DFT results

We ran revPBE on a (100) slab of Te8 W1 Zr1 [P422] (t_film = 6.5 Å) and found that its average DOS within approximately ±0.2 eV of the Fermi level is 0.763 states/eV per atom.

When Al1 Ge1 H1 Pb1 [P3m1] is calculated with r²SCAN (remark: doubtful: two programs disagree under PBEsol), the average volume per atom is 19.4 Å^3/atom.

We ran PBE+D3(BJ) on neutral F at an interstitial site (F(i)) in ordered MoS1.5Se0.5 [P3m1] (relative to the pure elements, supercell of 24 atoms) and found that its defect formation energy is -0.45 eV.

When As1 S1 Se2 Tl3 [Cm] is calculated with r²SCAN, the directional harmonic mean hole mass ⟨1/mh*⟩⁻¹ is 0.444 m_e and the excess enthalpy over a mechanical mixture of R3m Tl3AsSe3 and R3m Tl3AsS3 is 1.817 meV per atom.

When Sn3Ge4Si2C [Cm] is calculated with MACE-MPA-0 (machine-learned potential), the bulk elastic modulus is 61 GPa.

When MoCo [P4/mmm] is calculated with r²SCAN (remark: doubtful: it includes the strain energy of another functional's geometry), the formation energy from the elements is 0.17 eV atom⁻¹.

When In replacing Sn (In(Sn)) in Ag1 Sn2 [Fm-3m] (1 out of 16) is calculated with r²SCAN, the substitution energy is -0.30 eV.

We ran r²SCAN on Rh1 Ru1 [P4/mmm] and found that its bulk elastic modulus is 311 GPa.

When Ag1 Ru3 [P4/mmm] is calculated with PW91, the average DOS within approximately ±0.2 eV of the Fermi level is 1.288 states/eV per atom.

When In1 N2 Y1 [P4/nmm] is calculated with SevenNet-0 (machine-learned potential), the average volume per atom is 13.9 Å^3/atom.

When a (11-20) slab of As2 Mg1 Sn1 [R3m] (t_film = 4.3 Å) is calculated with GGA-PBEsol, the electron affinity χ is 4.18 eV.

When Pt1 Si1 Zr1 [Pnma] is calculated with rev-vdW-DF2, the calculated E_gap is 0.00 eV.

When a sheet of MoSeTe is calculated with HSE (remark: doubtful), the IP is 5.92 eV.

When a (001) slab of cadmium metal [I4/mmm] (t_film = 13.0 Å) is calculated with r²SCAN, the average DOS within approximately ±0.2 eV of the Fermi level is 0.369 states/eV per atom.

When a (10-10) film of Pd (about 14 Å thick) is calculated with r²SCAN, the average DOS within approximately ±0.2 eV of the Fermi level is 2.029 states/eV per atom.

We ran GGA-PBE on Ga replacing Si (Ga(Si)) (site 2 of 2) in O8 Sc1 Si2 Ta1 [I-4m2] (1 out of 6) (remark: doubtful: the moment doesn't fit the electron count, so bands are partly filled on this k-mesh) and found that its net spin magnetisation per cell is 0.781 μB and its highest spin moment of any atom is 0.103 μB.